First-principles data

ZnInGaTe2Se2 (C2) by rSCAN (remark: doubtful: it includes the strain energy of another functional's geometry) -> ZnIn2Te2Se2–ZnGa2Te2Se2 mixing energy (C2 endmembers as reference) 8.223 meV per atom